First-principles data

| Compound | Case | Theory | Remark | Substitution energy E_sub [eV] |
|---|---|---|---|---|
| rhombohedral perovskite lanthanum aluminum oxide | Zr_La, 1 out of 8 | r²SCAN | doubtful: it includes the strain energy of another functional's geometry | 3.38 |